Computed values

ScLaBiAlO6 [R3, rhombohedral]
functional: DFT-PBE
lowest optical phonon at the zone centre (negative if imaginary): 82.40 cm⁻¹

Pb4CdSnTe6 [P-3m1, trigonal]
functional: DFT-PBE
lowest optical phonon at the zone centre (negative if imaginary): 22.69 cm⁻¹

WMoSe4 [Pmmn, orthorhombic]
functional: MACE-MPA-0+D3(BJ) (machine-learned potential)
lowest optical phonon at the zone centre (negative if imaginary): 21.72 cm⁻¹

Ge3N2P2 [P21/m, monoclinic]
functional: PET-OMat-S (machine-learned potential)
lowest optical phonon at the zone centre (negative if imaginary): -85.80 cm⁻¹

Sn3SiO8 [C2, monoclinic]
functional: SevenNet-l3i5 (machine-learned potential)
lowest optical phonon at the zone centre (negative if imaginary): 64.26 cm⁻¹

cubic cadmium telluride, +2.4% biaxial strain in the (001) plane
functional: PBE+D3(BJ)
lowest optical phonon at the zone centre (negative if imaginary): 140.0 cm⁻¹

HfSnO4 [I41md, tetragonal]
functional: MACE-MPA-0 (machine-learned potential)
lowest optical phonon at the zone centre (negative if imaginary): 84.87 cm⁻¹

RuNi3Si4 [Pm, monoclinic]
functional: SevenNet-0 (machine-learned potential)
lowest optical phonon at the zone centre (negative if imaginary): 110.8 cm⁻¹

Hf3NbO8 [P-4m2, tetragonal]
functional: MACE-MPA-0 (machine-learned potential)
lowest optical phonon at the zone centre (negative if imaginary): -39.98 cm⁻¹

In2O [Pn-3m]
functional: DFT-PBE
lowest optical phonon at the zone centre (negative if imaginary): -84.37 cm⁻¹

ceria (CeO2) [Fm-3m], +2% uniaxial strain along [110], other dimensions held
functional: DFT-PBE
lowest optical phonon at the zone centre (negative if imaginary): 234.0 cm⁻¹

LaSi2TaO8 [I-4m2, tetragonal]
functional: SevenNet-0+D3(BJ) (machine-learned potential)
lowest optical phonon at the zone centre (negative if imaginary): 89.81 cm⁻¹

Sr2GaSbO6 [P4/mmm]
functional: MACE-MPA-0 (machine-learned potential)
lowest optical phonon at the zone centre (negative if imaginary): 81.18 cm⁻¹

Ge3Sn [P3m1]
functional: DFT-PBEsol
lowest optical phonon at the zone centre (negative if imaginary): 35.80 cm⁻¹

Li2PtCd [F-43m, cubic]
functional: DFT-r2SCAN
lowest optical phonon at the zone centre (negative if imaginary): 128.8 cm⁻¹

half-Heusler NiFeSb
functional: AM05
remark: not the ground state
lowest optical phonon at the zone centre (negative if imaginary): 169.7 cm⁻¹

beta-gallium(II) sulfide, +1.5% uniaxial strain along [1-100], other dimensions held
functional: PBE+D3(BJ)
lowest optical phonon at the zone centre (negative if imaginary): 20.30 cm⁻¹
mean electronic relative permittivity: 6.466
long-wavelength refractive index (mean over directions): 2.543
measured: unstrained GaS (P63/mmc): refractive index = 2.715 (at 633 nm); unstrained GaS (hexagonal, P63/mmc): electronic permittivity = 6.7 (in the basal plane)

HfTaSi4 [F222, orthorhombic]
functional: PET-OMAD-S (machine-learned potential)
lowest optical phonon at the zone centre (negative if imaginary): 125.6 cm⁻¹

Hf3TiS8, nanosheet, -1% biaxial strain in its plane
functional: MACE-MPA-0+D3(BJ) (machine-learned potential)
lowest optical phonon at the zone centre (negative if imaginary): 32.69 cm⁻¹

MnNi [P-6m2, hexagonal]
functional: MACE-MPA-0 (machine-learned potential)
remark: not the ground state
lowest optical phonon at the zone centre (negative if imaginary): 152.3 cm⁻¹

Rb5Cl4I [P4/mmm, tetragonal], at 1.5 GPa
functional: DFT-PBE
lowest optical phonon at the zone centre (negative if imaginary): -43.78 cm⁻¹

ThIrZn [P-62m, hexagonal]
functional: DFT-PBEsol
lowest optical phonon at the zone centre (negative if imaginary): 75.09 cm⁻¹

CuPt-ordered In2PAs [R3m], -1% biaxial strain in the (0001) plane
functional: DFT-PBEsol
lowest optical phonon at the zone centre (negative if imaginary): 45.16 cm⁻¹

Li2TaNbO6 [R-3, rhombohedral], +1.5% biaxial strain in the (0001) plane
functional: DFT-PBE
lowest optical phonon at the zone centre (negative if imaginary): -128.2 cm⁻¹

CuGaAl [Pmmm, orthorhombic]
functional: PET-OMAD-S (machine-learned potential)
lowest optical phonon at the zone centre (negative if imaginary): 64.56 cm⁻¹

Cu2ZnTiSe4 [I-42m, tetragonal]
functional: PET-MAD-S 1.6 (machine-learned potential)
lowest optical phonon at the zone centre (negative if imaginary): 63.01 cm⁻¹

SrAl2Si2 [P-3m1], -1% uniaxial strain along [0001]
functional: DFT-PBEsol
lowest optical phonon at the zone centre (negative if imaginary): 107.3 cm⁻¹

β-cesium chloride, +2% uniaxial strain along [110], other dimensions held
functional: DFT-PBEsol
lowest optical phonon at the zone centre (negative if imaginary): 88.69 cm⁻¹
mean electronic relative permittivity: 2.477
measured: unstrained CsCl (phase not stated): electronic permittivity = 2.6 (from n squared)

half-Heusler yttrium platinum bismuthide, -4.5% biaxial strain in the (111) plane, other dimensions held
functional: DFT (LDA)
lowest optical phonon at the zone centre (negative if imaginary): 145.9 cm⁻¹

CdZnP4 [F222]
functional: PET-OMat-S (machine-learned potential)
lowest optical phonon at the zone centre (negative if imaginary): 60.08 cm⁻¹

FeRu [P4/mmm, tetragonal], -1% uniaxial strain along [100]
functional: DFT-PBEsol
remark: doubtful
lowest optical phonon at the zone centre (negative if imaginary): 165.7 cm⁻¹

KO3Br [R3m, rhombohedral]
functional: DFT-PBE
lowest optical phonon at the zone centre (negative if imaginary): 73.46 cm⁻¹